r²SCAN predicts that an O atom (bonded to 2 Ga and 1 Zn; 3.08 Å from the defect) at interstitial H (charge -1; as a hydroxyl; nearest metals Zn at 2.3 Å, Ga at 2.3 Å, In at 2.6 Å, In at 2.8 Å and In at 2.8 Å) in low-density non-crystalline InGaZnO4 (mass density 4.75 g/cm³) (remark: such values missed their lab check; a learned potential made the glass; it may ionize in a larger cell; metals trap two of the electrons, and in HSE06 such forms are almost never as stable as charge +1; includes a lasting rearrangement of the glass) has a ¹⁷O quadrupolar coupling constant C_Q of 6.17 MHz and an electric field gradient asymmetry parameter of 0.51.
PBEsol ΔSCF on r²SCAN+rVV10 geometries predicts that a Ta atom (in C6H21HfN3O4Ta; bonded to 4 O, and to 2 O of the surface) of the adsorbed product of the step Ta-O-H* + Hf(NMe2)4 → Ta-O-Hf(NMe2)3* + HNMe2 (earlier: TaCl5 binds at O-H and loses Cl as HCl, then H2O replaces the grafted group's Cl with OH, releasing HCl (four times)) on (101)-oriented α-cristobalite SiO2 with a single-silanol surface concentration of 4.9 × 10¹⁴ cm⁻² (adsorbate coverage of 0.61 per nm²) (remark: not checked against measurements; the product may have lower forms; less sure, as electrons probably drifted into a level that the hole pulls down; less sure for a transition metal in a compound) has a ΔE_B(Ta 4f7/2) relative to Ta bound to 5 Cl in TaCl5(g) of -2.06 eV.